Calculations on V_Se–Te_Se vacancy–substitution complex, coplanar, in isolated monolayer 2H-WSe2 with HSE06 yield a most stable charge state for EF at midgap of 0.00 e, an upper end of the range of stable charges of 0.00 e and a smallest stable q (signed) of -1 e.